Simulation summary

According to optB86b-vdW, PtNi7B4 (No. 35) has a density of states within about 0.4 eV of the Fermi energy of 0.637 states/eV per atom.
At the r²SCAN level, Ti3Ni4 (No. 148) (at 3 GPa) shows a density of states within about 0.4 eV of the Fermi energy of 0.774 states/eV per atom.
At the LDA level, TaV3Co4Ge4 (Pm) shows a density of states within about 0.4 eV of the Fermi energy of 0.838 states/eV per atom.
At the optB88-vdW level, CoPd2 (No. 62) shows a density of states within about 0.4 eV of the Fermi energy of 1.170 states/eV per atom, a spin polarization near the Fermi level of -63.90 % and a largest local spin magnetic moment μ_spin of 1.921 μB.
At the r²SCAN level, dinickel boride (Ni2B) (No. 71) (at 4 GPa) shows a density of states within about 0.4 eV of the Fermi energy of 0.398 states/eV per atom.
At the r²SCAN level, ordered In0.25Al0.75As (No. 65) shows a density of states within about 0.4 eV of the Fermi energy of 0.387 states/eV per atom.
According to PBEsol, WTiSi2C4 (P3m1) (P3m1 order with 10% unlike pairs) has a density of states within about 0.4 eV of the Fermi energy of 0.306 states/eV per atom and an energy relative to the P3m1 ordering with 20% unlike pairs of -1.839 meV/atom.
According to LDA, TaNb2Mo3 (No. 139) (I4/mmm order with 67% unlike pairs) has a density of states within about 0.4 eV of the Fermi energy of 0.709 states/eV per atom.
At the r²SCAN level, Ti4RuFe3 (No. 139) (-1.5% biaxial strain in the (001) plane) shows a density of states within about 0.4 eV of the Fermi energy of 0.318 states/eV per atom, an E(ε) − E(0) of 9.618 meV/atom and a ⟨σ_∥⟩ (tension positive) of -7.273 GPa.
At the optB88-vdW level, HfTaNb2Ni4Si8 (No. 107) (no spin) shows a density of states within about 0.4 eV of the Fermi energy of 0.581 states/eV per atom.
At the r²SCAN level, In4Ga2N3As3 (No. 115) shows a density of states within about 0.4 eV of the Fermi energy of 0.145 states/eV per atom, a shear modulus (VRH average) of 34.02 GPa, an E_VRH of 90.89 GPa, a single-crystal elastic constant C11 of 135.8 GPa, a single-crystal elastic constant C12 of 68.88 GPa and a single-crystal elastic constant C13 of 73.92 GPa.
At the SOGGA level, HfZr3Ti3In (No. 156) shows a density of states within about 0.4 eV of the Fermi energy of 1.120 states/eV per atom.